Computed values

Calculations on hexagonal Mo$_{4}$HfSiN$_{2}$ (space group P$\bar{6}$m2, No. 187) with GGA-PBEsol yield a DOS near E$_{F}$ (about ±0.2 eV) of 0.761 states/eV per atom, a G$_{VRH}$ of 32.29 GPa, an isotropic Young's modulus in the Voigt–Reuss–Hill (VRH) scheme of 92.27 GPa, an elastic stiffness c11 of 242.6 GPa, an elastic stiffness c12 of 193.7 GPa and an elastic stiffness c13 of 184.2 GPa. With HSE, we obtain for orthorhombic molybdenum diphosphide (space group Cmc2$_{1}$, No. 36) (uniaxial strain ε = -1.5% along [100]) a DOS near E$_{F}$ (about ±0.2 eV) of 0.109 states/eV per atom, a total energy per atom referenced to zero strain of 3.002 meV per atom and a uniaxial stress (+ tensile, − compressive) of -4.638 GPa.